Ca6Sn2Ge (P-62m) / r2SCAN / ⟨ω_ph⟩ 130 cm⁻¹ / equivalent Debye temperature for the first phonon frequency moment 249 K / maximum phonon gap width Δω_max 7 cm⁻¹ / zero-point energy (ZPE) 24.2 meV/atom / c_V(298 K) 0.393 J/g·K